Simulation summary

Calculations on triclinic AgCuSe2O8 (P-1, no. 2) with DFT-r2SCAN yield a shortest Se–O bond length of 1.64 Å, a shortest Cu–O bond length of 1.93 Å and a shortest Ag–O bond length of 2.16 Å.
With DFT-r2SCAN, we obtain for hexagonal Ga3AuSr2 (P-6m2, no. 187) a shortest Au–Ga bond length of 2.54 Å, a dNN(Ga–Ga) of 2.54 Å and a shortest Sr–Ga bond length of 3.39 Å.
With DFT-r2SCAN, we obtain for orthorhombic Ga3Pd4Sr2 (Cmce, no. 64) a shortest Pd–Ga bond length of 2.56 Å and a shortest Sr–Pd bond length of 3.03 Å.
Calculations on Ba2Ag5Ga3 (P-4m2) with DFT-r2SCAN yield a shortest Ag–Ga bond length of 2.66 Å, a dNN(Ga–Ga) of 2.68 Å, a dNN(Ag–Ag) of 2.80 Å and a shortest Ba–Ag bond length of 3.46 Å.
Calculations on orthorhombic Cu4Ni3Ca2 (Fmmm, no. 69) with DFT-r2SCAN yield a dNN(Ni–Ni) of 2.41 Å, a dNN(Cu–Cu) of 2.44 Å and a shortest Ca–Cu bond length of 2.84 Å.
Calculations on orthorhombic Al4Zn2La (Cmmm, no. 65) with DFT-r2SCAN yield a dNN(Zn–Zn) of 2.48 Å, a shortest Zn–Al bond length of 2.58 Å and a shortest La–Zn bond length of 3.25 Å.
Calculations on tetragonal AuNiNb2 (P4/mmm, no. 123) with DFT-r2SCAN yield a dNN(Nb–Nb) of 2.76 Å and a shortest Ni–Au bond length of 2.76 Å.
With DFT-r2SCAN, we obtain for cubic AlCo4Y (F-43m, no. 216) a dNN(Co–Co) of 2.45 Å, a shortest Co–Al bond length of 2.88 Å and a shortest Y–Co bond length of 2.88 Å.
Calculations on Mg8Cu2Al4Si7 (Pm) with DFT-r2SCAN yield a shortest Cu–Si bond length of 2.31 Å, a shortest Al–Si bond length of 2.49 Å, a shortest Mg–Si bond length of 2.61 Å and a shortest Mg–Cu bond length of 2.68 Å.
With DFT-r2SCAN, we obtain for tetragonal CuPd6Hf (P4/mmm, no. 123) a dNN(Pd–Pd) of 2.74 Å, a shortest Pd–Cu bond length of 2.75 Å and a shortest Hf–Pd bond length of 2.78 Å.
Calculations on trigonal Al3Mn4V2 (P-3m1, no. 164) with DFT-r2SCAN yield a shortest Mn–Al bond length of 2.57 Å and a shortest V–Mn bond length of 2.60 Å.
Calculations on cubic ZnFe6Sc12 (Im-3, no. 204) with DFT-r2SCAN yield a dNN(Fe–Fe) of 2.16 Å, a shortest Sc–Fe bond length of 2.56 Å and a shortest Sc–Zn bond length of 3.14 Å.
With DFT-r2SCAN, we obtain for tetragonal FeMnV6 (I4/mmm, no. 139) a shortest V–Fe bond length of 2.54 Å, a shortest V–Mn bond length of 2.54 Å and a dNN(V–V) of 2.56 Å.
With DFT-r2SCAN, we obtain for orthorhombic IrCdLi2F8 (Cmmm, no. 65) a shortest Ir–F bond length of 1.91 Å, a shortest Li–F bond length of 1.93 Å and a shortest Cd–F bond length of 2.11 Å.
Calculations on AgIn2S4 (Fd-3m) with DFT-r2SCAN yield a shortest Ag–S bond length of 2.48 Å and a shortest In–S bond length of 2.62 Å.
Calculations on triclinic CuMn2 (P-1, no. 2) with DFT-r2SCAN yield a dNN(Cu–Cu) of 2.52 Å and a dNN(Mn–Mn) of 2.52 Å.
With r2SCAN+U, we obtain for triclinic CrVP4O14 (P1, no. 1) a shortest P–O bond length of 1.48 Å, a shortest V–O bond length of 1.82 Å and a shortest Cr–O bond length of 1.96 Å.
With DFT-r2SCAN, we obtain for CsV2SbO8 (P21/c) a shortest V–O bond length of 1.60 Å, a shortest Sb–O bond length of 1.97 Å and a shortest Cs–O bond length of 3.05 Å.
With DFT-r2SCAN, we obtain for cubic Pd2CuS4 (Fd-3m, no. 227) a shortest Cu–S bond length of 2.28 Å and a shortest Pd–S bond length of 2.42 Å.
Calculations on SnF4 (P21/c) with r2SCAN+rVV10 yield a shortest Sn–F bond length of 1.88 Å.
Calculations on Hf5FeRh4 (P4/mmm) with DFT-r2SCAN yield a shortest Hf–Fe bond length of 2.76 Å and a shortest Hf–Rh bond length of 2.77 Å.
Calculations on tetragonal Ta3Si (I-4, no. 82) with DFT-r2SCAN yield a shortest Ta–Si bond length of 2.58 Å.
Calculations on tetragonal InPd2Er2 (P4/mbm, no. 127) with DFT-r2SCAN yield a dNN(Pd–Pd) of 2.78 Å, a shortest Er–Pd bond length of 2.81 Å and a shortest Pd–In bond length of 3.02 Å.
With DFT-r2SCAN, we obtain for orthorhombic Pt2PdP (Cmcm, no. 63) a shortest Pd–P bond length of 2.28 Å and a shortest Pt–P bond length of 2.32 Å.